* hydroxyl-terminated monoclinic-phase HfO2(-111) carrying 2.3 singly coordinated and 2.3 bridging OH groups per nm², after 4.6 OH groups per nm² were each replaced by one Br, removal of one surface atom as HfBr4(g), cell area 1.31 nm²: RPBE//r2SCAN+rVV10 (remark: not checked against measurements; an upper bound) removal energy (at the easiest site found, with any ligands taken from the surface) 3.43 eV
* bare Cu(100) following hydrogen adsorption, 11.8 × 10¹⁴ cm⁻² H added, removal of one surface atom as CuH(g), cell area 1.01 nm²: r2SCAN+rVV10 (remark: not checked against measurements; an upper bound) removal energy (at the easiest site found, with any ligands taken from the surface) 3.93 eV